We ran r2SCAN meta-GGA on interstitial hydrogen (Hᵢ) in HfMgAs₂ (space group P-3m1) and found that its binding energy of a single interstitial H atom is -0.83 eV and its relaxation volume of one H interstitial is 1.9 Å^3. When interstitial H in Sc6Ti20WC26 (space group Fm-3m) is calculated with r2SCAN meta-GGA, the binding energy of a single interstitial H atom is 1.62 eV, the relaxation volume of one H interstitial is -0.6 Å^3 and the total magnetic moment of the cell with one extra H atom relative to the pristine cell is -1.03 μ_B.